Calculated properties

PBEsol run on MgZn₅Se₂Te₄ [P3m1, no. 156] finished: K0 = 51 GPa
PET-OMAD-S (machine-learned potential) run on ZnGa2Se3Te [P1] finished: K0 = 38 GPa
PBEsol run on FeCoSi₂ [P4/mmm, no. 123] finished: K0 = 242 GPa
PBEsol run on BaMnP [P4/nmm, no. 129] finished: K0 = 36 GPa
GFN1-xTB (tight binding) run on Nb₈Al [Fmmm, no. 69] finished: K0 = 112 GPa
PBEsol run on ZrRu₆Si₄ [P6̄m2, no. 187] finished: K0 = 248 GPa
PBEsol run on W₂IrNi [P4/mmm, no. 123] finished: K0 = 319 GPa
PET-OMat-S (machine-learned potential) run on TiCuAl2 [P4/mmm] finished: K0 = 114 GPa
PBEsol run on Ga4PAs2Sb [P-42m] finished: K0 = 67 GPa
PBEsol run on Zr₃RuPd₂Al₃ [P6̄2m, no. 189] finished: K0 = 147 GPa
HSE06 run on V3Ir5 [Amm2] finished: K0 = 334 GPa
HSE06 run on Y2MoO2 [I4/mmm] (remark: not the ground state) finished: K0 = 81 GPa
PBEsol run on Mg₂NiAg [Fm3̄m, no. 225] finished: K0 = 84 GPa
HISS run on Co₂Al₂Ge [P3̄m1, no. 164] finished: K0 = 183 GPa
HSE06 run on ScGeSb [P4/nmm, no. 129] finished: K0 = 83 GPa
PET-OMat-S (machine-learned potential) run on Rb2CsTeH [P4/mmm] finished: K0 = 12 GPa
PBEsol run on Hg₂SSe [I4̄2d, no. 122] finished: K0 = 56 GPa
GFN1-xTB (tight binding) run on InGa₄P₃As₂ [R3m, no. 160] finished: K0 = 66 GPa
PET-OMat-S (machine-learned potential) run on Cu2ZnI4 [P-42m] finished: K0 = 23 GPa
optPBE-vdW run on Ca2MgNSb [P4/mmm] finished: K0 = 63 GPa
PBEsol run on RhNi₂Co₃ [P4/mmm, no. 123] finished: K0 = 236 GPa
PBEsol run on K₃RbCl₄F₄ [Amm2, no. 38] finished: K0 = 23 GPa
MACE-MPA-0+D3(BJ) (machine-learned potential) run on Ba₃P₂O₂Te₆ [P3̄m1, no. 164] finished: K0 = 29 GPa
PET-OMat-S (machine-learned potential) run on HfPdCu [P4/nmm, no. 129] finished: K0 = 141 GPa